crystal, space group, method, result
Ba2LaFe2O7, I4/mmm, r2SCAN+U, interband imaginary permittivity ε″ at 3 eV 2.2; interband imaginary permittivity ε″ at 5 eV 1.7
Mn2CoNi2PtAl2, P-4m2, DFT-r2SCAN, interband imaginary permittivity ε″ at 3 eV 10; interband imaginary permittivity ε″ at 5 eV 7.6
BaCu7Zn5, No. 44, DFT-r2SCAN, interband imaginary permittivity ε″ at 0.5 eV 92; interband imaginary permittivity ε″ at 0.75 eV 56; interband imaginary permittivity ε″ at 1 eV 48; interband imaginary permittivity ε″ at 1.25 eV 41; interband imaginary permittivity ε″ at 1.5 eV 27; interband imaginary permittivity ε″ at 2 eV 12
Pd9ZnSb2, No. 123, DFT-r2SCAN, interband imaginary permittivity ε″ at 0.5 eV 51; interband imaginary permittivity ε″ at 0.75 eV 54; interband imaginary permittivity ε″ at 1 eV 56; interband imaginary permittivity ε″ at 1.25 eV 55; interband imaginary permittivity ε″ at 1.5 eV 43; interband imaginary permittivity ε″ at 2 eV 32
Zr4NS5, No. 12, DFT-r2SCAN, interband imaginary permittivity ε″ at 0.5 eV 9.0; interband imaginary permittivity ε″ at 0.75 eV 2.6; interband imaginary permittivity ε″ at 1 eV 0.75; interband imaginary permittivity ε″ at 1.25 eV 1.8; interband imaginary permittivity ε″ at 1.5 eV 9.7; interband imaginary permittivity ε″ at 2 eV 18
Ra2BiIrO6, Fm-3m, DFT-r2SCAN, interband imaginary permittivity ε″ at 3 eV 7.9; interband imaginary permittivity ε″ at 5 eV 3.5
La3Zn8In3, No. 71, DFT-r2SCAN, interband imaginary permittivity ε″ at 3 eV 10; interband imaginary permittivity ε″ at 5 eV 7.7
Ba2RhPt3Ge4, No. 115, DFT-r2SCAN, interband imaginary permittivity ε″ at 3 eV 6.9; interband imaginary permittivity ε″ at 5 eV 6.7
Ca3InO, No. 194, DFT-r2SCAN, interband imaginary permittivity ε″ at 0.5 eV 20; interband imaginary permittivity ε″ at 0.75 eV 20; interband imaginary permittivity ε″ at 1 eV 8.6; interband imaginary permittivity ε″ at 1.25 eV 5.3; interband imaginary permittivity ε″ at 1.5 eV 6.7; interband imaginary permittivity ε″ at 2 eV 20
YAu6Ga, C2/m, DFT-r2SCAN, interband imaginary permittivity ε″ at 3 eV 8.7; interband imaginary permittivity ε″ at 5 eV 6.2
MnIr3Al4, No. 47, DFT-r2SCAN, interband imaginary permittivity ε″ at 3 eV 13; interband imaginary permittivity ε″ at 5 eV 7.7
GdPt2, No. 227, DFT-r2SCAN, interband imaginary permittivity ε″ at 3 eV 15; interband imaginary permittivity ε″ at 5 eV 6.5
Sc3RuIn3Si2, No. 189, DFT-r2SCAN, interband imaginary permittivity ε″ at 0.5 eV 12; interband imaginary permittivity ε″ at 0.75 eV 20; interband imaginary permittivity ε″ at 1 eV 30; interband imaginary permittivity ε″ at 1.25 eV 19; interband imaginary permittivity ε″ at 1.5 eV 20; interband imaginary permittivity ε″ at 2 eV 17
MnRh3H4, No. 221, DFT-r2SCAN, interband imaginary permittivity ε″ at 0.5 eV 19; interband imaginary permittivity ε″ at 0.75 eV 28; interband imaginary permittivity ε″ at 1 eV 38; interband imaginary permittivity ε″ at 1.25 eV 33; interband imaginary permittivity ε″ at 1.5 eV 24; interband imaginary permittivity ε″ at 2 eV 26
Sr3Au2Ge4, No. 12, DFT-r2SCAN, interband imaginary permittivity ε″ at 0.5 eV 22; interband imaginary permittivity ε″ at 0.75 eV 31; interband imaginary permittivity ε″ at 1 eV 22; interband imaginary permittivity ε″ at 1.25 eV 18; interband imaginary permittivity ε″ at 1.5 eV 14; interband imaginary permittivity ε″ at 2 eV 14
ordered CoSn0.5Ge0.5, No. 14, DFT-r2SCAN, interband imaginary permittivity ε″ at 0.5 eV 37; interband imaginary permittivity ε″ at 0.75 eV 30; interband imaginary permittivity ε″ at 1 eV 26; interband imaginary permittivity ε″ at 1.25 eV 25; interband imaginary permittivity ε″ at 1.5 eV 22; interband imaginary permittivity ε″ at 2 eV 15
Mo4ZnGaC2, P-6m2, DFT-r2SCAN, interband imaginary permittivity ε″ at 0.5 eV 24; interband imaginary permittivity ε″ at 0.75 eV 25; interband imaginary permittivity ε″ at 1 eV 31; interband imaginary permittivity ε″ at 1.25 eV 34; interband imaginary permittivity ε″ at 1.5 eV 28; interband imaginary permittivity ε″ at 2 eV 16
ordered Ba0.5Ca0.5PdGa, No. 164, DFT-r2SCAN, interband imaginary permittivity ε″ at 0.5 eV 57; interband imaginary permittivity ε″ at 0.75 eV 26; interband imaginary permittivity ε″ at 1 eV 19; interband imaginary permittivity ε″ at 1.25 eV 28; interband imaginary permittivity ε″ at 1.5 eV 22; interband imaginary permittivity ε″ at 2 eV 7.8
In5Sb, No. 189, DFT-r2SCAN, interband imaginary permittivity ε″ at 3 eV 6.1; interband imaginary permittivity ε″ at 5 eV 1.5
Pd2Cu3Ag, No. 123, DFT-r2SCAN, interband imaginary permittivity ε″ at 0.5 eV 17; interband imaginary permittivity ε″ at 0.75 eV 40; interband imaginary permittivity ε″ at 1 eV 46; interband imaginary permittivity ε″ at 1.25 eV 32; interband imaginary permittivity ε″ at 1.5 eV 22; interband imaginary permittivity ε″ at 2 eV 15
Ca2NiSn3, No. 69, DFT-r2SCAN, interband imaginary permittivity ε″ at 0.5 eV 39; interband imaginary permittivity ε″ at 0.75 eV 25; interband imaginary permittivity ε″ at 1 eV 11; interband imaginary permittivity ε″ at 1.25 eV 13; interband imaginary permittivity ε″ at 1.5 eV 15; interband imaginary permittivity ε″ at 2 eV 16
TiNiH3, No. 63, DFT-r2SCAN, interband imaginary permittivity ε″ at 0.5 eV 30; interband imaginary permittivity ε″ at 0.75 eV 24; interband imaginary permittivity ε″ at 1 eV 24; interband imaginary permittivity ε″ at 1.25 eV 24; interband imaginary permittivity ε″ at 1.5 eV 20; interband imaginary permittivity ε″ at 2 eV 17
MgCu2Al, Fm-3m, DFT-r2SCAN, interband imaginary permittivity ε″ at 3 eV 10; interband imaginary permittivity ε″ at 5 eV 4.7
LaRhZn2, Cmcm, DFT-r2SCAN, interband imaginary permittivity ε″ at 0.5 eV 49; interband imaginary permittivity ε″ at 0.75 eV 38; interband imaginary permittivity ε″ at 1 eV 24; interband imaginary permittivity ε″ at 1.25 eV 22; interband imaginary permittivity ε″ at 1.5 eV 22; interband imaginary permittivity ε″ at 2 eV 18
Nb2Ni3Cu, P63/mmc, DFT-r2SCAN, interband imaginary permittivity ε″ at 3 eV 18; interband imaginary permittivity ε″ at 5 eV 8.4
matlockite-type europium oxide chloride, -, DFT-r2SCAN, interband imaginary permittivity ε″ at 3 eV 0.68; interband imaginary permittivity ε″ at 5 eV 0.12
Sc4NiCu2Ag, No. 166, DFT-r2SCAN, interband imaginary permittivity ε″ at 0.5 eV 70; interband imaginary permittivity ε″ at 0.75 eV 20; interband imaginary permittivity ε″ at 1 eV 9.7; interband imaginary permittivity ε″ at 1.25 eV 6.5; interband imaginary permittivity ε″ at 1.5 eV 6.3; interband imaginary permittivity ε″ at 2 eV 6.6
CaMg4Ge2, No. 136, DFT-r2SCAN, interband imaginary permittivity ε″ at 0.5 eV 37; interband imaginary permittivity ε″ at 0.75 eV 21; interband imaginary permittivity ε″ at 1 eV 19; interband imaginary permittivity ε″ at 1.25 eV 23; interband imaginary permittivity ε″ at 1.5 eV 22; interband imaginary permittivity ε″ at 2 eV 27
Y5SnS5, C2/m, r2SCAN+rVV10, interband imaginary permittivity ε″ at 0.5 eV 6.4; interband imaginary permittivity ε″ at 0.75 eV 3.5; interband imaginary permittivity ε″ at 1 eV 2.4; interband imaginary permittivity ε″ at 1.25 eV 3.0; interband imaginary permittivity ε″ at 1.5 eV 4.6; interband imaginary permittivity ε″ at 2 eV 6.3
HoCuSi, No. 194, DFT-r2SCAN, interband imaginary permittivity ε″ at 3 eV 7.4; interband imaginary permittivity ε″ at 5 eV 11
TiMoPt2, No. 123, DFT-r2SCAN, interband imaginary permittivity ε″ at 0.5 eV 35; interband imaginary permittivity ε″ at 0.75 eV 37; interband imaginary permittivity ε″ at 1 eV 35; interband imaginary permittivity ε″ at 1.25 eV 41; interband imaginary permittivity ε″ at 1.5 eV 41; interband imaginary permittivity ε″ at 2 eV 38
Ba2Au4BiSb3, No. 115, r2SCAN+rVV10, interband imaginary permittivity ε″ at 3 eV 13; interband imaginary permittivity ε″ at 5 eV 7.8